First-principles data

1. MgCdTi2O6 (R3): DFT (PBEsol) calculated E_gap 3.12 eV